Computed values

| compound | system | theory | remark | shortest Ta-Ta distance in the cluster [Å] | d_min(H_surf) [Å] | cluster charge by Bader (QTAIM) partitioning [e] | total Hirshfeld spin moment of the cluster [μB] | cluster–support adhesion energy, E_adh (gas-phase cluster fixed in the adsorbed geometry as reference, positive for binding) [eV] |
|---|---|---|---|---|---|---|---|---|
| a 4-atom Ta cluster on α-cristobalite SiO2(101) with 2.4 OSiMe3 and 2.4 OH per nm² | lowest heaped or upright form | r2SCAN+rVV10 | may include a change of the surface itself; an atom lies within the surface | 2.51 | 2.26 | 0.53 | 0.0 | 1.87 |